Computed values

Yb5Si3 (P63/mcm), (10-11) surface, 4.8 Å film by r2SCAN → computed band gap 0.00 eV